Simulation summary

FeRhCu (P4/nmm)
functional: r2SCAN
average volume per atom: 12.6 Å³/atom

Ba6Pd2TlBr3 (C2/m)
functional: r²SCAN+rVV10
average volume per atom: 38.1 Å³/atom

MoIr2Si3 (Pmc21)
functional: r2SCAN
average volume per atom: 14.5 Å³/atom

AgCu2TeO6 (C2/c)
functional: r²SCAN+U
average volume per atom: 13.6 Å³/atom

Mn5Pt6Cu (Immm)
functional: r2SCAN
average volume per atom: 14.5 Å³/atom

LaZrCu10 (Pmmm)
functional: r2SCAN
average volume per atom: 14.6 Å³/atom

InSnSb (P63mc)
functional: r²SCAN+rVV10
average volume per atom: 29.1 Å³/atom

YScNi2Zn (Imm2)
functional: r2SCAN
average volume per atom: 17.0 Å³/atom

GaAl2B28 (P1)
functional: r2SCAN
average volume per atom: 7.9 Å³/atom

SrIrB (Cmce)
functional: r2SCAN
average volume per atom: 19.7 Å³/atom

FeCuSb6 (C2/m)
functional: r2SCAN
average volume per atom: 24.6 Å³/atom

Hf3Ni (Pm-3n)
functional: r2SCAN
average volume per atom: 18.8 Å³/atom

Na2LiVBr6 (R3)
functional: r²SCAN+U+rVV10
average volume per atom: 25.8 Å³/atom

Ta4W3Al (Pmmm)
functional: r2SCAN
average volume per atom: 16.8 Å³/atom

Sc4MgNi (F-43m)
functional: r2SCAN
average volume per atom: 21.6 Å³/atom

Ti3Ga7 (C2/m)
functional: r2SCAN
average volume per atom: 15.4 Å³/atom